crystal  symmetry  case  theory  calculated band gap [eV]  observed
Cs2SrF4  I4/mmm  +1% biaxial strain in the (001) plane  HISS+SOC  8.55  -
Ga3AlN4  P3m1  (0001) biaxial strain, ε = -2.4%  DFT (LDA)  2.57  Al0.25Ga0.75N (alloy, amorphous): optical gap 4.1 eV (film, from transmission cutoff near 300 nm, UV-visible transmission)
Ca5B3O9F  Cm  +1.5% [010] uniaxial strain  DFT-PBEsol  4.27  -
V2MoO8  Cmm2  -0.75% uniaxial strain along [010]  GW (G0W0@HSE06)  2.71  -
SrAgO2  C2/m  +1.2% [001] uniaxial strain  r2SCAN+D3(BJ)  0.80  -
YSF  Pnma  constrained to the LaSF lattice  WC  2.72  -
ZrSnO4  Pc  -  DD-r2SCANH  5.72  -
wurtzite BeTe  -  -  GLLB-SC  3.43  BeTe (F-43m): band gap 2.8 eV
Cd2Zn2Se3Te  Pm  [001]–[010] shear strain: +6.75%  M08-HX  4.07  -
Ba5Sb2OTe  P4/mmm  -  DD-RSH-CAM+SOC  1.05  -
NaAuC2  C2/m  -  DFT-HSE06  1.78  -
NbNi4  I4/m  -  DFT-PBEsol  0.00  -
NaLi2AlF6  R-3  -  DFT-HSE06  9.92  -
CdHgZn3S5  R3m  -  TPSSh  1.65  -
δ′-Ti2N  -  (001) biaxial strain, ε = -1%  DFT-HSE06  0.00  -
ScCu2GaO4  P-3m1  at p = 12 GPa  DD-RSH-CAM  3.50  -